{"compound": "Tl3MnBr6", "space_group": "P-1, #2", "method": "r2SCAN+U+rVV10", "magnetic moment [μ_B/atom]": 0.00}
{"compound": "Ca3Mn3(AsO4)4", "space_group": "P21/c, #14", "method": "r2SCAN+U", "magnetic moment [μ_B/atom]": 0.00}
{"compound": "Ca2MgFeSi4O12", "space_group": "C2, #5", "method": "r2SCAN+U", "magnetic moment [μ_B/atom]": 0.00}
{"compound": "Mg30ZnFeO32", "space_group": "P4/mmm", "method": "r2SCAN+U", "magnetic moment [μ_B/atom]": 0.06}